Calculated properties

Ca₂CrNbO₆ (P2₁/c) | r²SCAN+U | maximal altermagnetic spin-splitting energy: 0.05 eV | average altermagnetic (AM) splitting of opposite-spin bands: 0.012 eV | energy by which the lowest altermagnetic ordering is favored over its best non-AM competitor: 0.8 meV per magnetic atom